HSE06 run on monoclinic HfO2 (P21/c), Sr on Hf's site next to interstitial Li, charge 0, spin 1/2, about C1 symmetry, nucleus: Hf with 7 O at 2.02 to 2.21 Å, 2.2 Å from the atom with the most spin (remark: this charge is never the stable one; the isotropic part lacks core polarization) finished: Hf-177 isotropic HFCC = -9.04 MHz, dipolar ¹⁷⁷Hf hyperfine coupling constant T (A∥ = a_iso + 2T) = -0.36 MHz